Simulation summary

Mo2TiWTe8 in Imm2, uniaxial [010] strain of +1.2%
functional: optPBE-vdW
DOS within ~0.4 eV of E$_F$: 0.474 states/eV per atom

As in #221
functional: r2SCAN+D3(BJ)
DOS within ~0.4 eV of E$_F$: 0.248 states/eV per atom

Y6AgIn5 in Cmmm, +0.8% uniaxial strain along [001]
functional: DFT-PBEsol
DOS within ~0.4 eV of E$_F$: 0.662 states/eV per atom

Sc2HfZr2Co2 in P1
functional: DFT-HSE06
DOS within ~0.4 eV of E$_F$: 0.826 states/eV per atom

Zr$_7$C$_3$N$_4$ in #166, -1% strain applied along the [11-20] axis
functional: DFT-r2SCAN
DOS within ~0.4 eV of E$_F$: 0.257 states/eV per atom
total energy per atom referenced to zero strain: 1.768 meV atom⁻¹
tension-positive uniaxial stress: -4.346 GPa

Ba$_4$Rh$_2$AgAuN$_2$ in #139
functional: DFT-HSE06
DOS within ~0.4 eV of E$_F$: 0.340 states/eV per atom

Ir$_3$Fe$_3$Ni in #63
functional: TM
DOS within ~0.4 eV of E$_F$: 0.982 states/eV per atom
largest local spin magnetic moment μ$_{spin}$: 2.536 Bohr magnetons

LiVTe$_2$ in #164
functional: MGGAC
DOS within ~0.4 eV of E$_F$: 0.587 states/eV per atom